DFT results

[PBEsol (partly with r²SCAN force constants) + T-matrix and Boltzmann transport] 4H-carborundum, N interstitial defect, 4H polytype, neutral, 1 unpaired electron, 1e20 defects/cm³, averaged over directions (remark: the same calculation in r2SCAN missed its lab check; leaves out scattering by the defect's spin or reorientation; from a small supercell, whose images affect the defect strongly): lattice thermal conductivity at 300 K with defect scattering from force-constant changes only (defect mass neglected) = 209 W m-1 K-1